Within HSE, Ti2TaNbN4 (I4/mmm) is found to have a computed band gap of 0.00 eV.
Ba4PI4Br (C2/m, No. 12) (+1.6% isotropic strain within the (100) plane) was studied in r²SCAN, where its volume equals 47.8 Å³ per atom.
Within SevenNet-l3i5 (machine-learned potential), Cs3PS3 (R3m, No. 160) (remark: without LO-TO splitting) is found to have a highest zone-center phonon of 380 cm⁻¹.
Ge3C (P-3m1, No. 164) (in the unit cell of Si3C) was studied in PET-OMAD-S (machine-learned potential), where its lowest optical phonon at the zone centre (negative if imaginary) equals 41.45 cm⁻¹.
ordered BeSnP1.5Sb0.5 (C2, No. 5) was studied in HSE, where its formation energy equals -0.19 eV per atom.
Within SevenNet-0 (machine-learned potential), Al6WO12 (R-3) (remark: without LO-TO splitting) is found to have a highest zone-center phonon of 868 cm⁻¹.
Within r²SCAN, ordered SrS0.25Se0.75 (P4/mmm, No. 123) is found to have an elastic constant C13 of 16.13 GPa, an elastic constant C33 of 107.2 GPa, an elastic constant C44 of 23.98 GPa, a Poisson's ratio (Hill average) of 0.226, a longitudinal speed of sound in a polycrystal of 4.538 km/s and a transverse speed of sound in a polycrystal of 2.699 km/s.
Within rev-vdW-DF2, NbAs2 (C2/m) (+3% biaxial strain in the (100) plane) is found to have a lowest optical phonon at the zone centre (negative if imaginary) of 116.8 cm⁻¹.
Ni4GaGe3 (Im-3m, No. 229) was studied in PBEsol+DMFT, where its largest lasting moment of a d shell in the paramagnet equals 0.036 μB, its largest instantaneous moment of a d shell equals 0.957 μB and its mass enhancement of the quasiparticles equals 1.166.
MgCaO2 (R-3m) (on the lattice of MgCdO2) was studied in DD-RSH-CAM, where its computed smallest direct gap equals 8.062 eV.
LiScAuAl (F-43m) was studied in MS2, where its hole mass (harmonic mean over directions) equals 0.388 m_e.
Within GGA-PBEsol, Sc3RhAl3Si2 (P-62m, No. 189) is found to have a volume of 16.7 Å³ per atom.
NaLiBe2Sb2 (P-3m1) (+3.6% uniaxial strain along [11-20], other dimensions held) was studied in GGA-PBEsol, where its mean distance to the nearest neighbour equals 2.633 Å, its shortest distance from Be to its first shell of neighbours equals 2.483 Å and its longest distance from Be to its first shell of neighbours equals 2.776 Å.
HgAs2 (Fmmm, No. 69) was studied in rev-vdW-DF2, where its volume equals 25.2 Å³ per atom.
Within HSE, Ir2SnPb3 (Pn-3m) is found to have a volume of 23.3 Å³ per atom.
Within GGA-PBEsol, K2RbYI6 (R3) is found to have a formation energy of -1.63 eV per atom.
Within MN15-L, Ba2CdCaSe4 (P2/m, No. 10) (in the unit cell of Ba2SrCaSe4) is found to have a computed smallest direct gap of 1.880 eV.
Within PET-OMAD-S+D3(BJ) (machine-learned potential), ordered WS0.75Se1.25 (P3m1, No. 156) (+1.2% isotropic strain within the (0001) plane) is found to have a lowest optical phonon at the zone centre (negative if imaginary) of 20.94 cm⁻¹.
NbSi (P213, No. 198) was studied in HSE (remark: doubtful: it includes the strain energy of another functional's geometry), where its formation energy equals -0.56 eV per atom.
ordered CdS0.5Se0.5 (I41/amd, No. 141) (+0.75% isotropic strain within the (001) plane) was studied in r²SCAN, where its lowest optical phonon at the zone centre (negative if imaginary) equals 47.42 cm⁻¹.
HfTaMn2 (P4/mmm) was studied in PBEsol+SOC, where its density of states within about 0.4 eV of the Fermi level equals 0.891 states/eV per atom, its largest spin moment on one atom equals 0.303 μB and its largest orbital moment on one atom, in size equals 0.010 μB.
SrAuZn (Imma, No. 74) (in the unit cell of SrRhZn) was studied in r²SCAN, where its density of states within about 0.2 eV of the Fermi level equals 0.525 states/eV per atom, its Drude plasma energy (mean over directions) equals 5.788 eV and its resistivity times mean free path, ρλ (mean over directions) equals 10.50 10⁻¹⁶ Ω m².
Within GGA-PBEsol, MgZrGa6 (P4/mmm, No. 123) is found to have a density of states within about 0.2 eV of the Fermi level of 0.357 states/eV per atom, a shear modulus (Hill average) of 37.49 GPa, a Young's modulus (Hill average) of 97.48 GPa, an elastic constant C11 of 135.5 GPa, an elastic constant C12 of 52.93 GPa and an elastic constant C13 of 54.01 GPa.
Sc2RuCo (P4/mmm, No. 123) was studied in r²SCAN, where its resistivity times mean free path, ρλ (in the basal plane) equals 11.78 10⁻¹⁶ Ω m² and its resistivity times mean free path, ρλ (along c) equals 10.91 10⁻¹⁶ Ω m².